First-principles data

We ran DFT (PBEsol) on orthorhombic mercury sulfide (100) in Pmn21, no. 31 (3.8 Å thick) and found that its optical absorption of the free-standing film at λ = 589 nm is 1.130 % and its optical absorption of the free-standing film at λ = 193 nm is 5.763 %.
When Mg6Y2Zr in P6/mmm is calculated with WC (remark: without LO-TO splitting), the highest Γ-point phonon frequency is 302 cm^-1.